Computed values

At the DFT-PBEsol level, orthorhombic InScLuN3 (space group Imm2) shows an electron effective mass of 0.38 m_e.